Computed values

Compound & System & Method & Remark & Formation energy [eV] \\
\hline
B2 CdAg & neutral cadmium monovacancy, 32-atom supercell, Ag-rich conditions & DFT-LDA & doubtful: it includes the strain energy of another functional's geometry & 1.4 \\